Simulation summary

monoclinic Sn3Ge3Se3STe2 [Cm, no. 8] | SOGGA | E_f: -0.29 eV per atom
tetragonal TaPt2Ag [I4/mmm, no. 139] | HSE06 | K_0: 244 GPa
NbPt3 [Pm-3m], on the lattice of NbCo3 | N12 | density of states within about 0.2 eV of the Fermi energy: 0.966 states/eV per atom | mean Fermi velocity ⟨v_F⟩: 3.516 10⁵ m/s
tetragonal Ba2IrO4 [I4/mmm, no. 139], [110] axis strained by -1.5%, remaining dimensions unchanged | r2SCAN (remark: without LO-TO splitting) | maximum zone-center phonon frequency (no LO-TO splitting): 592 1/cm
In3BN3P [P3m1], +2% biaxial strain in the (11-20) plane | HSE06 | volume: 15.1 Å³/atom
tetragonal CdInAlSe4 [I-4, no. 82] | WC (remark: doubtful: it includes the strain energy of another functional's geometry) | E_f: -0.65 eV per atom
η-Hf3N2 [R-3m] | rVV10 | E_f: -1.45 eV per atom
Ti2Pt [C2/m] | vdW-DF-cx | density of states within about 0.4 eV of the Fermi energy: 0.742 states/eV per atom
hexagonal BaSiTeO6 [P-6c2, no. 188] | SevenNet-l3i5 (machine-learned potential) | G_H: 47.55 GPa | Young's modulus E in the Hill approximation: 123.3 GPa | single-crystal elastic constant C11: 226.4 GPa | single-crystal elastic constant C12: 105.3 GPa | single-crystal elastic constant C13: 45.48 GPa | single-crystal elastic constant C33: 126.9 GPa
trigonal MgSrAu2Zn2 [P-3m1, no. 164] | r2SCAN | volume: 21.1 Å³/atom
AlB2N3 [I-4m2] | r2SCAN (remark: without LO-TO splitting) | maximum zone-center phonon frequency (no LO-TO splitting): 1128 1/cm
monoclinic MgCdZnSe2S [C2, no. 5] | r2SCAN | ρ_calc: 4.401 g/cm³ | avg. NN distance r_NN: 2.463 angstrom | unit-cell parameter a: 5.807 angstrom | lattice parameter b: 17.57 angstrom | lattice parameter c: 5.801 angstrom | angle between the a and c axes of the conventional cell: 90.14 °
MoO3-II | r2SCAN+rVV10 | calculated VBM–CBM gap: 2.33 eV; vs experiment: MoO3 (Pnma): band gap = 2.9 eV
Ga5PAs4 [I-4m2], -1.6% biaxial strain in the (001) plane | DD-RSH-CAM | calculated VBM–CBM gap: 1.71 eV; vs experiment: unstrained GaP0.2As0.8 (alloy, F-43m): band gap = 1.65 eV (300 K, direct, electroreflectance)
monoclinic FrCs2I3Cl6 [C2/m, no. 12] | r2SCAN | E_f: -1.37 eV per atom
trigonal Mg3Cd3Se5Te [P3m1, no. 156], under uniaxial strain of -1.6% in the [0001] direction | LDA (remark: doubtful: the cell isn't fully relaxed) | calculated VBM–CBM gap: 0.40 eV